| Compound | System | Theory | Remark | net Co deposition per ALD cycle at 100 °C [atoms/nm²] | net Si deposition per ALD cycle at 100 °C [atoms/nm²] |
|---|---|---|---|---|---|
| thermal ALD of CoSi2 on Co/Si-terminated CoSi2(110) from Co(acac)2, then Si3H8 | doses: 10 Pa for 2 s then 100 Pa for 10 s, with 5 s purges, acac: acetylacetonate | a mean-field microkinetic model on rev-vdW-DF2 (worse than guessing on published processes) | this model missed its lab check; the model has no sink for the precursor's carbon, so any that stays limits growth; no growth of CoSi2, with solid C favoured; that may be false, as this functional puts deposition too far uphill; not yet steady | 0.00 | 0.0099 |